According to rev-vdW-DF2, the band of the umbrella of CH3 bonded to Si (3 modes per cell) at the reacting site after the step O-H* + SiMe3(NMe2) → O-SiMe3* + HNMe2 on α-quartz SiO2(0001) with 9.7 geminal SiOH/nm² (in-plane cell area of 1.4 nm²) (remark: such values missed their lab check in r2SCAN+rVV10; the product may have lower forms) has an ω_harm (intensity-weighted mean) of 1239 cm^-1.

According to r²SCAN+rVV10, the etch step (*C)3CH + H2O(g) → (*C)2CH(OH) + *CH (H2O breaking the C-C back bond) on 1 ML H on diamond(111), i.e. one H atom per top-layer C atom (simulation cell of 0.88 nm²) has a new C-O bond length in the product of 1.42 Å and a new C-H bond length in the product of 1.03 Å.